Calculated properties

Q: What does optB88-vdW give for an As_{Te} center in Se4Te2Ti3 (#164) (1 of 8 replaced) (remark: doubtful: it includes the strain energy of another functional's geometry)?
A: The substitution energy is 0.61 eV.

Q: What does revTPSS give for a C_{N} center (site 2 of 2) in B3N2P (#156) (1 of 8 replaced) (remark: doubtful: it includes the strain energy of another functional's geometry)?
A: The substitution energy is 0.59 eV.

Q: What does r2SCAN give for a Bi_{Ge} center in GeN4Si2 (#74) (1 of 4 replaced) (remark: doubtful: it includes the strain energy of another functional's geometry)?
A: The substitution energy is 6.69 eV.

Q: What does PBE+D3(BJ) give for Fe substituting for W (next to 6 S) in W2S3Se (P3m1) (under +1% of biaxial strain in the (0001) plane, 1 in 8)?
A: The substitution energy is 2.67 eV.